Calculated properties

compound; case; functional; remark; E_FS − E(DB⁰) − E(H₂, gas) [eV]
a C dangling bond (backed by three Si, a C adatom on the hollow site) near the interface of SiO2 on the polar faces of 4H-SiC (model 3); 0.5 Å into the amorphous SiO2 from interface 1, the Si face, (0001), of 4H-SiC against SiO2, total charge 0, reaction: C• + H2 → C-H + H; HISS; "one path at one site in one model; the products have a lower arrangement; the same calculation in HSE06 missed its lab check"; 0.01